Calculations on rhombohedral CuZn5 (R32, no. 155) with HISS yield a frequency of the lowest Γ-point optical mode (negative values denote imaginary frequencies) of 97.93 cm^-1.

Calculations on monoclinic ordered Cs0.25Rb0.75O (C2, no. 5) with r2SCAN yield a highest Gamma-point phonon wavenumber of the calculated cell of 827.2 cm^-1 and a ΔH_mix relative to CsO (Cmce) and RbO (Cmce) of 4.639 meV atom⁻¹.